Formula, Symmetry, System, Functional, Remark, Result
rhombohedral ordered InTe0.25Se0.5S0.25, "R3m, #160", -, DFT-LDA, doubtful: it includes the strain energy of another functional's geometry, energy of formation -0.42 eV/atom
K2Na2V2O7, P63/mmc, -, r2SCAN meta-GGA, -, largest spin moment on one atom 0.000 μB
tetragonal RbKHgO2, "I4mm, #107", +1.2% uniaxial strain along [001], DFT (PBE), -, mean transverse strain -0.475 %
monoclinic LiGaCl4, "C2/m, #12", +3% uniaxial strain along [010], PBE+D3(BJ), -, longest distance from Ga to its first shell of neighbours 2.485 Å; mean transverse strain -0.696 %